Task: estimate the TASK result for O on N's site with added H near the interface of Si3N4 on the polar faces of GaN (3.9 Å into the GaN from interface 1, the Ga face, (0001), of GaN against Si3N4) (remark: one site in one model; shallow levels aren't counted).
Answer: thermodynamically stable charge state for EF at the GaN valence band maximum 2 e and q(EF = E_CBM), GaN 0.00 e

Task: estimate the TASK result for an N vacancy with 2 F atoms added near the interface between SiO2 and GaN(1-100) (0.5 Å into the GaN from interface 1) (remark: one site in one model; shallow levels aren't counted; its depth differs with its charge).
Answer: thermodynamically stable charge state for EF at the GaN valence band maximum 1 e and q(EF = E_CBM), GaN -1 e

Q: What does DFT-HSE06 give for an N vacancy with added F near the Al2O3/GaN(0001) interface (6.2 Å into the GaN from interface 2, the N face, (000-1), of GaN against Al2O3) (remark: one site in one model; shallow levels aren't counted)?
A: The thermodynamically stable charge state for EF at the GaN valence band maximum is 2 e and the q(EF = E_CBM), GaN is 0.00 e.

Q: What does DFT-r2SCAN give for near-interface Ga vacancy in a pseudomorphic Al0.25Ga0.75N/GaN(0001) heterostructure (1.0 Å into the Al0.25Ga0.75N from interface 2, the N face, (000-1), of GaN against Al0.25Ga0.75N, at a site bonded to 4 N) (remark: one site in one model; shallow levels aren't counted; the defect moves or rebonds away from this site)?
A: The thermodynamically stable charge state for EF at the GaN valence band maximum is 3 e and the q(EF = E_CBM), GaN is -3 e.

Q: What does DFT-HSE06 give for a Ga dangling bond (backed by three N) with added SH near the interface of Al2SiO5 on GaN(0001) (0.8 Å into the GaN from interface 1, the Ga face, (0001), of GaN against Al2SiO5) (remark: one site in one model; shallow levels aren't counted; a lower structure may be missing; the passivant also bonds to other atoms; a nearby site is lower; a lower state of another sort isn't counted; includes a wider rearrangement of the stack; its depth differs with its charge)?
A: The thermodynamically stable charge state for EF at the GaN valence band maximum is 2 e and the q(EF = E_CBM), GaN is 0.00 e.

Q: What does DFT-HSE06 give for a near-interface V_N in a pseudomorphic Al0.5Ga0.5N/GaN(0001) heterostructure (6.0 Å into the Al0.5Ga0.5N from interface 1, the Ga face, (0001), of GaN against Al0.5Ga0.5N, at a site bonded to 2 Al + 2 Ga) (remark: one site in one model; shallow levels aren't counted)?
A: The thermodynamically stable charge state for EF at the GaN valence band maximum is 3 e and the q(EF = E_CBM), GaN is 1 e.